Simulation summary

A C atom (in a molecule with no bond to the surface; bonded to 2 H and 2 C) of intact adsorbed EtCOOH on amorphous SiO2 surface at a coverage of 4.1 OH per nm² (coverage 0.69 per nm²) was studied in HSE06 ΔSCF on r2SCAN+rVV10 geometries (remark: not checked against measurements; one small patch, and a learned potential made the glass; the surface is metastable, as it has a lower form), where its core-level C 1s binding-energy shift (relative to C bonded to 2 H and 2 C in gaseous EtCOOH) equals -0.86 eV.